Calculated properties

| Compound | Space group | System | Functional | Remark | Result |
|---|---|---|---|---|---|
| Li4Sc3InTe8 | C2/m | - | HSE06 | - | computed smallest direct gap 0.525 eV; hole mass (harmonic mean over directions) 0.319 m_e |
| TiMnPdCd | Pmmm | - | r2SCAN+SOC | doubtful | magnetic moment 0.4 μB/atom |
| KAg2PCl6 | R3 | +3% (0001) biaxial strain | PBEsol | - | energy relative to the unstrained cell 2.602 meV/atom; mean in-plane stress, positive in tension 0.471 GPa |
| NaMnPO5 | P-1 | [001]–[010] shear strain: +4.5% | r2SCAN | - | mean distance to the nearest neighbour 1.687 Å; shortest distance from P to its first shell of neighbours 1.539 Å; longest distance from P to its first shell of neighbours 1.544 Å |
| Pt2NiAgCo8 | P2/m | +1% uniaxial deformation along [010] | BEEF-vdW | - | magnetic moment 1.3 μB/atom |
| AgCuTeO4 | I-4 | - | MACE-MPA-0 (machine-learned potential) | doubtful: it relaxed to a cell whose proportions differ from the given one's by over 8% | lowest optical phonon at the zone centre (negative if imaginary) -29.29 cm⁻¹ |
| C10H6O6 | C2/c | under 1.5 GPa pressure | GW (G₀W₀@HSE06) | - | computed smallest direct gap 4.855 eV |
| Nb3SbO8F4 | Pmm2 | - | HSE06 | - | volume 15 Å³/atom |